one-shot HSE06 on r²SCAN+rVV10 orbitals and geometries predicts that an unsupported 4-cation-layer (010) slab cleaved from ferroelectric o-Hf0.5Zr0.5O2 (Pca21) (polar along c, Hf and Zr ordered in alternate layers, after adsorption of 2 H2O on each face of the 27 Å² cell) (remark: the same calculation in r2SCAN+rVV10 missed its lab check) has a surface energy per unit area (mean of both faces, relative to the crystal and free H2O at 0 K) of -0.06 J m-2.
PBEsol on r²SCAN+rVV10 geometries gives the 6-cation-layer free-standing (0001) slab of hexagonal wurtzite GaN (P63mc) (2×2 slab, 1 × (N³⁻ adsorbed on the +P side, N³⁻ vacancy on the −P side) per 35 Å²) (remark: not checked against measurements; unsure, as the film's gap is nearly or fully closed in r2SCAN+rVV10) a surface energy per unit area (mean of both faces) of 2.65 J m-2, a formation energy E_f with respect to bulk wurtzite (P63mc) of 483.4 meV per cation, a ΔE per added surface charge pair vs. the bare slab (ΔE < 0 is favorable) of -1.926 eV and an E_vac(P+ face) − E_vac(P− face) of -1.01 eV.
HSE06 on r²SCAN+rVV10 geometries predicts that a free-standing (100) film of 2 cation layers cut from antipolar orthorhombic (Pbca) HfO2 (indexed on a 10.0 × 5.2 × 5.0 Å cell, bare) (remark: not checked against measurements; it may have no barrier to the lower form; only metastable) has a surface energy per unit area (mean of both faces) of 1.78 J m-2, a total energy relative to the bulk m-phase (P21/c) of 1517.2 meV per cation and an absolute difference in E_vac between the top and bottom surfaces of 0.00 eV.
PBEsol on r²SCAN+rVV10 geometries gives a free-standing (111) film of 5 cation layers cut from cubic (fluorite, Fm-3m) CeO2 (at +2% biaxial strain, bare) (remark: not checked against measurements) a surface energy per unit area (mean of both faces, relative to the equally strained crystal) of 0.93 J m-2, an energy relative to the bulk cubic (fluorite, Fm-3m) phase without strain of 342.0 meV per cation, an energy of the equally strained crystal that it was cut from relative to the bulk cubic (fluorite, Fm-3m) phase without strain of 32.9 meV per cation and an absolute difference in E_vac between the top and bottom surfaces of 0.00 eV.
r²SCAN+rVV10 gives a free-standing (010) film of 9 cation layers cut from θ (C2/m) Al2O3 (indexed on a 11.8 × 2.9 × 5.6 Å cell, bare) (remark: not checked against measurements) a surface energy per unit area (mean of both faces) of 2.15 J m-2 and an E − E_bulk (α, corundum, R-3c) of 553.8 meV per cation.
r²SCAN+rVV10 gives a free-standing GeO2(001) thin film (rutile, P42/mnm, 10 cation layers) (2 by 2 cell, each surface having taken up 4 HF for every 78 Å²) (remark: not checked against measurements) a surface energy per unit area (mean of both faces, relative to the crystal and free HF at 0 K) of 0.57 J m-2, an excess energy over bulk rutile (space group P42/mnm) and isolated HF at 0 K of 137.8 meV per cation and an average adsorption energy E_ads per HF molecule, referenced to the clean slab (negative if favourable) of -2.413 eV.
LDA on r²SCAN+rVV10 geometries gives a free-standing SnO2(101) thin film (rutile, P42/mnm, 3 cation layers) (without adsorbed species) (remark: not checked against measurements) a surface energy per unit area (mean of both faces) of 1.81 J m-2, an energy above the bulk P42/mnm rutile phase of 1024.3 meV per cation and an absolute difference in E_vac between the top and bottom surfaces of 0.00 eV.
PBEsol on r²SCAN+rVV10 geometries gives a free-standing (110) film of 4 cation layers cut from rutile (P42/mnm) TiO2 (2×1 cell, with 1 × (O replaced by 2 Cl) on each face per 38 Å² cell) (remark: not checked against measurements) a surface energy per unit area (mean of both faces, relative to the crystal and free HCl and H2O at 0 K) of 0.26 J m-2, a reaction energy ΔEr of the pristine film with HCl, releasing H2O, per O replaced by 2 Cl (negative if favourable) of -0.639 eV and an absolute difference in E_vac between the top and bottom surfaces of 0.00 eV.
r²SCAN+rVV10 gives a free-standing (001) slab of antipolar orthorhombic (Pbca) ZrO2 with 6 cation layers (Miller indices referred to a 10.1 × 5.3 × 5.1 Å cell, 2 HF adsorbed per 53 Å² surface cell on each side) (remark: not checked against measurements) a surface energy per unit area (mean of both faces, relative to the crystal and free HF at 0 K) of 0.29 J m-2, an excess energy over the bulk monoclinic (P21/c) polymorph and free HF molecules at 0 K of 99.8 meV per cation and a relative energy of the parent bulk polymorph, referenced to bulk monoclinic P21/c of 21.0 meV per cation.
r²SCAN on r²SCAN+rVV10 geometries gives a free-standing (010) nanosheet of β-Ga2O3 (C2/m) containing 10 layers of cations (12.2 × 3.0 × 5.8 Å cell setting, each surface with 2 × (2 N in place of 3 O) per 69 Å² cell) (remark: not checked against measurements; it may have no barrier to the lower form; only metastable) a surface energy per unit area (mean of both faces, relative to the crystal and free NH3 and H2O at 0 K) of 3.19 J m-2, an energy relative to the bulk β (C2/m) phase and free NH3 and H2O at 0 K of 688.3 meV per cation, an energy of the substituted film plus released H2O minus that of the bare film plus consumed NH3, per 3 O replaced by 2 N of 3.587 eV and an absolute difference in E_vac between the top and bottom surfaces of 0.04 eV.
In the lab, W (Im-3m) shows a mean surface energy of 2.9 J/m² (crystal-vapor). r²SCAN+rVV10 on rescaled PBEsol geometries gives the (311) W surface (space group Im-3m) (unreconstructed (211) vicinal) (remark: not checked against measurements) a surface energy per unit area of 4.36 J m-2.
LDA on rescaled PBEsol geometries predicts that the (7 11 9) face of TiN (space group Fm-3m) (unreconstructed, vicinal to N-terminated (111), lowest-energy edge termination in PBEsol at midway chemical potentials, least-coordinated atom N (3 neighbours), 1 N atom per period fewer than bulk plus terraces) (remark: not checked against measurements) has a surface energy per unit area (chemical potentials midway between the pure elements' limits) of 3.68 J m-2.
r²SCAN on r²SCAN+rVV10 geometries gives an isolated (0001)-oriented La2O3 film with 4 cation layers, taken from the hexagonal P-3m1 structure (1 exchanges of one O for 2 F on each face per 53 Å² cell, 2×2 supercell, hkl referred to 3.9 × 3.9 × 6.1 Å) (remark: not checked against measurements; it may have no barrier to the lower form; only metastable) a surface energy per unit area (mean of both faces, relative to the crystal and free HF and H2O at 0 K) of 0.09 J m-2, an energy relative to the bulk hexagonal (P-3m1) phase and free HF and H2O at 0 K of 36.4 meV per cation, a reaction energy ΔEr of the pristine film with HF, releasing H2O, per O replaced by 2 F (negative if favourable) of -2.348 eV and an absolute difference in E_vac between the top and bottom surfaces of 0.07 eV.
r²SCAN on r²SCAN+rVV10 geometries predicts that the 10-cation-layer free-standing (0001) slab of hexagonal wurtzite ZnO (P63mc) (2×2 cell of 36 Å², 1 O²⁻ adsorbed on the positive-polarization face and 1 O²⁻ vacancies on the negative-polarization face) (remark: not checked against measurements; the relaxation didn't fully converge; unsure, as the film's gap is nearly or fully closed in r2SCAN+rVV10) has a surface energy per unit area (mean of both faces) of 1.59 J m-2, a formation energy E_f with respect to bulk wurtzite (P63mc) of 179.2 meV per cation, a ΔE per added surface charge pair vs. the bare slab (ΔE < 0 is favorable) of -1.893 eV and an E_vac(P+ face) − E_vac(P− face) of 0.32 eV.
RPBE on rescaled PBEsol geometries predicts that the (7 -1 1) face of Co (space group Fm-3m) (unreconstructed (100) vicinal) (remark: not checked against measurements) has a surface energy per unit area of 2.28 J m-2.